DFT results

Task: estimate the r²SCAN result for wurtzite-phase Al0.67Sc0.33N in which 2.08% of the anions are replaced by carbon and 2.08% by oxygen (σ = 0, monodomain, single SQS configuration, Al32Sc16CN46O) (remark: the same calculation in r2SCAN+rVV10 missed its lab check).
Answer: piezoelectric tensor component d33 20.1 pm/V, piezoelectric tensor component d31 -7.2 pm/V, piezoelectric tensor component d15 -2.2 pm/V and d33,f of a substrate-clamped film along the c axis 11.37 pm/V

Q: What does GGA-PBEsol give for w-AlN:Sc with Sc at 25% of cation sites (σ = 0, monodomain, single SQS configuration, Al36Sc12N48)?
A: The piezoelectric tensor component d33 is 18.2 pm/V, the piezoelectric tensor component d31 is -6.7 pm/V, the piezoelectric tensor component d15 is -2.8 pm/V and the d33,f of a substrate-clamped film along the c axis is 10.55 pm/V.

Q: What does GGA-PBEsol give for wurtzite Zn0.67Mg0.33O with Na on 4.17% of the cation sites and compensating vacancies on 2.08% of the O sites (stress-free, one quasi-random Zn30Mg16Na2O47 cell, single domain) (remark: the same calculation in r2SCAN+rVV10 missed its lab check)?
A: The piezoelectric tensor component d33 is 17.8 pm/V, the piezoelectric tensor component d31 is -7.8 pm/V, the piezoelectric tensor component d15 is -11.7 pm/V and the d33,f of a substrate-clamped film along the c axis is 8.94 pm/V.

Q: What does r²SCAN+rVV10 give for w-Al0.83Sc0.17N:Ga with Ga at 16.7% of cation sites (σ = 0, monodomain, single SQS configuration, Al32Sc8Ga8N48) (remark: this method missed its lab check)?
A: The piezoelectric tensor component d33 is 8.8 pm/V, the piezoelectric tensor component d31 is -3.5 pm/V, the piezoelectric tensor component d15 is -2.9 pm/V and the d33,f of a substrate-clamped film along the c axis is 5.93 pm/V.